Calculated properties

We ran r2SCAN on Na3Ga5S6 [C2/m] and found that its formation energy per atom is -0.93 eV per atom. When Cs3Sb2I9 [P-3m1] is calculated with r2SCAN+rVV10, the formation energy per atom is -1.03 eV per atom. When BiCsSe2 [#15] is calculated with PBE, the formation energy per atom is -0.76 eV per atom. When sodium carbonate [#5] is calculated with r2SCAN, the formation energy per atom is -1.88 eV per atom. In experiments on Na2CO3 (C2/m), the formation enthalpy is -1130 kJ/mol (298 K). When C6ClKNa [#160] (no spin) is calculated with r2SCAN+rVV10, the formation energy per atom is -0.50 eV per atom. When In5Th3 [#63] is calculated with r2SCAN, the formation energy per atom is -0.49 eV per atom. We ran PBEsol on CdO9Sr3Zn5 [#9] and found that its formation energy per atom is -1.85 eV per atom. We ran r2SCAN on SiP2 [P-421m] and found that its formation energy per atom is -0.13 eV per atom.